Relaxed structures from a DFT study of HCOOH adsorbed on bare β-Si3N4(0001)

They can include metastable forms and reference structures, such as a clean host or a free molecule. Learned potentials proposed many of the starting structures, and made any amorphous part.

A slab (CH20N60O2Si45), relaxed in r2SCAN+rVV10 with the first 60 atoms held:
128
Lattice="13.1581 0 0 -6.5791 11.3953 0 0 0 24" pbc="T T F"
H 10.907 0.976 5
H 6.859 1.361 5
H 1.971 1.461 5
H 4.328 4.775 5
H 0.28 5.159 5
H 8.55 5.26 5
H -2.251 8.573 5
H 6.859 8.957 5
H 1.971 9.058 5
H 4.546 1.866 5.36
H -0.657 2.727 5.36
H 9.268 3.005 5.359
H -2.033 5.664 5.36
H 5.922 6.525 5.36
H 2.689 6.803 5.359
H 4.546 9.463 5.36
H -0.657 10.323 5.36
H -3.89 10.602 5.359
N 8.772 0 6.197
Si 10.487 0.212 6.197
Si 7.731 1.379 6.197
Si 1.52 2.207 6.197
N -0.203 2.392 6.197
N 4.609 2.426 6.197
N 8.752 2.779 6.197
N 2.193 3.798 6.197
Si 3.908 4.011 6.197
Si 1.152 5.177 6.197
Si 8.099 6.006 6.197
N -1.97 6.225 6.197
N 6.376 6.191 6.197
N 2.173 6.577 6.197
N -4.386 7.597 6.197
Si -2.672 7.809 6.197
Si 7.731 8.975 6.197
Si 1.52 9.804 6.197
N -0.203 9.989 6.197
N 4.609 10.023 6.197
N -4.406 10.375 6.197
N 4.386 0 7.649
N 10.985 1.02 7.649
N 1.97 1.372 7.649
N 6.782 1.406 7.649
Si 5.059 1.591 7.649
Si -1.152 2.42 7.649
Si 9.251 3.586 7.649
N -2.193 3.799 7.649
N 4.406 4.818 7.649
N 0.203 5.205 7.649
N 8.549 5.171 7.649
Si -1.52 5.389 7.649
Si 5.427 6.218 7.649
Si 2.672 7.384 7.649
N 4.386 7.597 7.649
N -2.173 8.617 7.649
N 1.97 8.969 7.649
N 6.782 9.003 7.649
Si 5.059 9.188 7.649
Si -1.152 10.017 7.649
Si -3.908 11.183 7.649
Si 10.497 0.185 9.072
Si 7.759 1.407 9.084
Si 1.494 2.217 9.07
N -0.229 2.35 9.114
N 4.626 2.42 9.115
N 8.741 2.821 9.104
N 2.192 3.809 9.119
Si 3.916 4.005 9.105
Si 1.163 5.209 9.074
Si 8.076 6.005 9.071
N -1.928 6.217 9.112
N 6.352 6.162 9.11
N 2.164 6.618 9.113
N -4.389 7.601 9.117
Si -2.66 7.78 9.07
Si 7.741 9.003 9.076
Si 1.488 9.803 9.076
N -0.241 9.956 9.117
N 4.654 10.014 9.11
N -4.422 10.423 9.118
N 2.191 11.388 9.109
N 10.882 1.035 10.538
N 6.81 1.338 10.522
N 2.066 1.462 10.548
Si 5.118 1.532 10.519
N 0.224 5.118 10.539
N 8.614 5.238 10.536
N -2.272 8.631 10.542
N 4.381 0.002 10.634
Si -1.187 2.397 10.633
Si 9.239 3.578 10.648
N 10.958 3.791 10.59
N 4.378 4.79 10.58
Si -1.51 5.364 10.632
Si 5.415 6.214 10.616
Si 2.664 7.412 10.637
N 4.385 7.596 10.596
N 6.811 8.929 10.553
N 2.01 9.034 10.551
Si 5.068 9.189 10.642
Si -1.168 9.983 10.644
Si -3.924 11.21 10.638
Si 1.321 2.378 11.766
Si 1.356 5.241 11.792
Si 7.946 6.15 11.787
Si -2.696 7.572 11.795
Si -5.202 9.063 11.794
Si 1.325 9.967 11.801
Si 3.804 11.384 11.78
Si 7.767 1.496 11.971
N -0.253 2.358 12.028
N 4.773 2.486 12.033
N 8.678 2.835 12.012
N -1.934 6.189 12.038
N 6.359 6.204 12.029
N 2.182 6.59 12.019
N -0.259 9.92 12.045
N 4.609 10.017 12.024
N -4.408 10.431 12.046
Si 3.91 4.089 12.076
N 2.189 3.779 12.241
N 8.727 0.016 12.255
N -4.375 7.602 12.262
C 5.47 2.218 13.12
O 6.532 1.498 13.181
H 5.193 5.45 13.197
O 4.455 4.821 13.394
H 5.155 2.653 14.066

A slab (CH20N60O2Si45), relaxed in r2SCAN+rVV10 with the first 60 atoms held:
128
Lattice="13.1581 0 0 -6.5791 11.3953 0 0 0 24" pbc="T T F"
H 10.907 0.976 5
H 6.859 1.361 5
H 1.971 1.461 5
H 4.328 4.775 5
H 0.28 5.159 5
H 8.55 5.26 5
H -2.251 8.573 5
H 6.859 8.957 5
H 1.971 9.058 5
H 4.546 1.866 5.36
H -0.657 2.727 5.36
H 9.268 3.005 5.359
H -2.033 5.664 5.36
H 5.922 6.525 5.36
H 2.689 6.803 5.359
H 4.546 9.463 5.36
H -0.657 10.323 5.36
H -3.89 10.602 5.359
N 8.772 0 6.197
Si 10.487 0.212 6.197
Si 7.731 1.379 6.197
Si 1.52 2.207 6.197
N -0.203 2.392 6.197
N 4.609 2.426 6.197
N 8.752 2.779 6.197
N 2.193 3.798 6.197
Si 3.908 4.011 6.197
Si 1.152 5.177 6.197
Si 8.099 6.006 6.197
N -1.97 6.225 6.197
N 6.376 6.191 6.197
N 2.173 6.577 6.197
N -4.386 7.597 6.197
Si -2.672 7.809 6.197
Si 7.731 8.975 6.197
Si 1.52 9.804 6.197
N -0.203 9.989 6.197
N 4.609 10.023 6.197
N -4.406 10.375 6.197
N 4.386 0 7.649
N 10.985 1.02 7.649
N 1.97 1.372 7.649
N 6.782 1.406 7.649
Si 5.059 1.591 7.649
Si -1.152 2.42 7.649
Si 9.251 3.586 7.649
N -2.193 3.799 7.649
N 4.406 4.818 7.649
N 0.203 5.205 7.649
N 8.549 5.171 7.649
Si -1.52 5.389 7.649
Si 5.427 6.218 7.649
Si 2.672 7.384 7.649
N 4.386 7.597 7.649
N -2.173 8.617 7.649
N 1.97 8.969 7.649
N 6.782 9.003 7.649
Si 5.059 9.188 7.649
Si -1.152 10.017 7.649
Si -3.908 11.183 7.649
Si 10.503 0.191 9.075
Si 7.754 1.401 9.068
Si 1.481 2.217 9.1
N -0.235 2.368 9.102
N 4.663 2.414 9.117
N 8.732 2.825 9.113
N 2.204 3.803 9.11
Si 3.926 3.984 9.083
Si 1.169 5.198 9.074
Si 8.062 5.997 9.076
N -1.918 6.221 9.118
N 6.343 6.157 9.12
N 2.162 6.618 9.109
N 8.775 7.589 9.124
Si -2.65 7.778 9.075
Si 7.751 8.981 9.056
Si 1.495 9.798 9.077
N -0.234 9.948 9.115
N 4.656 10.014 9.114
N -4.407 10.391 9.113
N 2.194 11.388 9.112
N 10.893 1.046 10.531
N 6.832 1.308 10.542
N 2.002 1.433 10.536
N 0.238 5.11 10.54
N 6.826 8.947 10.532
Si -3.9 11.273 10.537
Si 5.107 1.589 10.633
Si -1.14 2.417 10.648
Si 9.261 3.607 10.636
N -2.194 3.799 10.583
N 4.345 4.794 10.575
N 8.604 5.241 10.55
Si -1.482 5.361 10.634
Si 5.398 6.19 10.649
Si 2.664 7.383 10.644
N 4.388 7.591 10.598
N -2.276 8.646 10.558
N 2.033 9.028 10.553
Si 5.066 9.177 10.632
Si -1.157 10.004 10.638
N -2.192 11.394 10.616
Si 10.495 0.003 11.799
Si 7.974 1.465 11.79
Si 3.842 3.719 11.815
Si 1.403 5.168 11.781
Si 7.931 6.155 11.8
Si -2.672 7.572 11.803
Si 7.921 9.019 11.784
Si 1.357 9.964 11.793
Si 1.372 2.099 12.049
N -0.241 2.312 12.018
N 8.752 2.838 12.041
N -1.942 6.177 12.041
N 6.354 6.245 12.043
N 2.176 6.558 12.015
N -0.226 9.988 12.034
N 4.686 10.011 12.039
N -4.519 10.492 12.017
N 4.703 2.378 12.054
N 8.804 0.005 12.257
N 2.188 3.721 12.259
N -4.364 7.625 12.273
H 4.191 0.404 13.225
O 2.006 1.147 13.234
C -4.206 11.215 13.322
O -2.886 11.09 13.672
H -4.798 10.72 14.096

A slab (CH20N60O2Si45), relaxed in r2SCAN+rVV10 with the first 60 atoms held:
128
Lattice="13.1581 0 0 -6.5791 11.3953 0 0 0 24" pbc="T T F"
H 10.907 0.976 5
H 6.859 1.361 5
H 1.971 1.461 5
H 4.328 4.775 5
H 0.28 5.159 5
H 8.55 5.26 5
H -2.251 8.573 5
H 6.859 8.957 5
H 1.971 9.058 5
H 4.546 1.866 5.36
H -0.657 2.727 5.36
H 9.268 3.005 5.359
H -2.033 5.664 5.36
H 5.922 6.525 5.36
H 2.689 6.803 5.359
H 4.546 9.463 5.36
H -0.657 10.323 5.36
H -3.89 10.602 5.359
N 8.772 0 6.197
Si 10.487 0.212 6.197
Si 7.731 1.379 6.197
Si 1.52 2.207 6.197
N -0.203 2.392 6.197
N 4.609 2.426 6.197
N 8.752 2.779 6.197
N 2.193 3.798 6.197
Si 3.908 4.011 6.197
Si 1.152 5.177 6.197
Si 8.099 6.006 6.197
N -1.97 6.225 6.197
N 6.376 6.191 6.197
N 2.173 6.577 6.197
N -4.386 7.597 6.197
Si -2.672 7.809 6.197
Si 7.731 8.975 6.197
Si 1.52 9.804 6.197
N -0.203 9.989 6.197
N 4.609 10.023 6.197
N -4.406 10.375 6.197
N 4.386 0 7.649
N 10.985 1.02 7.649
N 1.97 1.372 7.649
N 6.782 1.406 7.649
Si 5.059 1.591 7.649
Si -1.152 2.42 7.649
Si 9.251 3.586 7.649
N -2.193 3.799 7.649
N 4.406 4.818 7.649
N 0.203 5.205 7.649
N 8.549 5.171 7.649
Si -1.52 5.389 7.649
Si 5.427 6.218 7.649
Si 2.672 7.384 7.649
N 4.386 7.597 7.649
N -2.173 8.617 7.649
N 1.97 8.969 7.649
N 6.782 9.003 7.649
Si 5.059 9.188 7.649
Si -1.152 10.017 7.649
Si -3.908 11.183 7.649
Si 10.508 0.181 9.075
Si 7.751 1.384 9.056
Si 1.495 2.201 9.077
N -0.234 2.351 9.115
N 4.656 2.417 9.114
N 8.751 2.794 9.113
N 2.194 3.791 9.112
Si 3.924 3.99 9.075
Si 1.175 5.199 9.068
Si 8.06 6.016 9.1
N -1.916 6.212 9.117
N 6.344 6.167 9.102
N 2.153 6.623 9.113
N -4.375 7.602 9.11
Si -2.653 7.783 9.082
Si 7.748 8.996 9.074
Si 1.483 9.795 9.075
N -0.236 9.956 9.12
N 4.661 10.019 9.118
N -4.418 10.417 9.109
N 2.196 11.387 9.124
N 6.827 1.351 10.532
Si 9.258 3.676 10.538
N 4.314 4.845 10.531
N 0.253 5.107 10.543
N 8.581 5.232 10.536
N 6.817 8.908 10.539
N 10.883 1.05 10.558
N 2.033 1.431 10.553
Si 5.066 1.58 10.632
Si -1.157 2.407 10.638
N -2.192 3.797 10.615
Si -1.472 5.387 10.633
Si 5.439 6.216 10.648
Si 2.682 7.406 10.636
N 4.385 7.597 10.583
N -2.234 8.592 10.574
N 2.025 9.039 10.55
Si 5.097 9.159 10.634
Si -1.181 9.989 10.649
Si -3.915 11.181 10.644
N -2.191 11.39 10.598
Si 7.922 1.422 11.784
Si 1.358 2.368 11.793
Si 3.917 3.801 11.799
Si 1.395 5.263 11.79
Si -2.737 7.517 11.814
Si -5.176 8.967 11.781
Si 1.351 9.953 11.8
Si 3.907 11.371 11.803
N -0.226 2.392 12.034
N 4.686 2.414 12.039
N 8.639 2.895 12.018
Si 7.951 5.898 12.048
N 6.338 6.11 12.018
N 2.173 6.637 12.041
N -0.225 10.044 12.043
N 4.637 9.976 12.041
N -4.403 10.357 12.015
N -1.876 6.177 12.054
N 8.794 0.028 12.273
N 2.225 3.803 12.257
N 8.767 7.519 12.259
H -2.389 4.203 13.226
O 8.586 4.946 13.233
C 8.953 3.618 13.323
O 10.272 3.494 13.673
H 8.36 3.124 14.097

A slab (CH20N60O2Si45), relaxed in r2SCAN+rVV10 with the first 60 atoms held:
128
Lattice="13.1581 0 0 -6.5791 11.3953 0 0 0 24" pbc="T T F"
H 10.907 0.976 5
H 6.859 1.361 5
H 1.971 1.461 5
H 4.328 4.775 5
H 0.28 5.159 5
H 8.55 5.26 5
H -2.251 8.573 5
H 6.859 8.957 5
H 1.971 9.058 5
H 4.546 1.866 5.36
H -0.657 2.727 5.36
H 9.268 3.005 5.359
H -2.033 5.664 5.36
H 5.922 6.525 5.36
H 2.689 6.803 5.359
H 4.546 9.463 5.36
H -0.657 10.323 5.36
H -3.89 10.602 5.359
N 8.772 0 6.197
Si 10.487 0.212 6.197
Si 7.731 1.379 6.197
Si 1.52 2.207 6.197
N -0.203 2.392 6.197
N 4.609 2.426 6.197
N 8.752 2.779 6.197
N 2.193 3.798 6.197
Si 3.908 4.011 6.197
Si 1.152 5.177 6.197
Si 8.099 6.006 6.197
N -1.97 6.225 6.197
N 6.376 6.191 6.197
N 2.173 6.577 6.197
N -4.386 7.597 6.197
Si -2.672 7.809 6.197
Si 7.731 8.975 6.197
Si 1.52 9.804 6.197
N -0.203 9.989 6.197
N 4.609 10.023 6.197
N -4.406 10.375 6.197
N 4.386 0 7.649
N 10.985 1.02 7.649
N 1.97 1.372 7.649
N 6.782 1.406 7.649
Si 5.059 1.591 7.649
Si -1.152 2.42 7.649
Si 9.251 3.586 7.649
N -2.193 3.799 7.649
N 4.406 4.818 7.649
N 0.203 5.205 7.649
N 8.549 5.171 7.649
Si -1.52 5.389 7.649
Si 5.427 6.218 7.649
Si 2.672 7.384 7.649
N 4.386 7.597 7.649
N -2.173 8.617 7.649
N 1.97 8.969 7.649
N 6.782 9.003 7.649
Si 5.059 9.188 7.649
Si -1.152 10.017 7.649
Si -3.908 11.183 7.649
Si 10.499 0.194 9.071
Si 7.75 1.404 9.07
Si 1.481 2.218 9.084
N -0.235 2.361 9.104
N 4.656 2.411 9.117
N 8.738 2.819 9.112
N 2.2 3.801 9.108
Si 3.924 3.983 9.076
Si 1.17 5.2 9.072
Si 8.066 6 9.074
N -1.921 6.224 9.114
N 6.345 6.162 9.113
N 2.159 6.621 9.11
N 8.763 7.591 9.119
Si -2.667 7.782 9.07
Si 7.731 8.986 9.105
Si 1.491 9.799 9.076
N -0.236 9.952 9.118
N 4.646 10.017 9.11
N -4.409 10.394 9.115
N 2.191 11.391 9.117
N 10.894 1.042 10.536
N 6.819 1.314 10.542
N 2.015 1.431 10.522
N 0.242 5.109 10.537
N 8.614 5.232 10.539
N -2.299 8.655 10.548
Si -3.886 11.263 10.519
Si 5.096 1.594 10.644
Si -1.139 2.414 10.648
Si 9.267 3.608 10.632
N -2.184 3.796 10.59
N 4.329 4.821 10.551
Si -1.483 5.37 10.633
Si 5.407 6.198 10.637
Si 2.666 7.392 10.641
N 4.387 7.596 10.596
N 2.02 9.031 10.553
N 6.821 8.994 10.58
Si 5.069 9.179 10.616
Si -1.167 9.99 10.638
N -2.193 11.391 10.633
Si 10.437 0.008 11.787
Si 7.948 1.477 11.796
Si 3.864 3.761 11.801
Si 1.397 5.2 11.78
Si 7.941 6.151 11.792
Si -2.72 7.553 11.765
Si 1.33 9.956 11.794
Si 1.4 2.181 11.971
N -0.215 2.299 12.013
N 4.696 2.413 12.045
N 8.765 2.828 12.038
N -1.917 6.199 12.028
N 6.359 6.191 12.019
N 2.179 6.58 12.024
N -0.251 9.96 12.046
N 4.604 10.002 12.028
N -4.538 10.489 12.033
Si 7.662 8.94 12.076
N -4.367 7.604 12.241
N 8.761 0.008 12.262
N 2.201 3.752 12.255
C -4.653 11.226 13.12
O 2.016 1.11 13.181
H 5.839 9.369 13.194
O 6.754 9.048 13.393
H -4.866 10.735 14.068
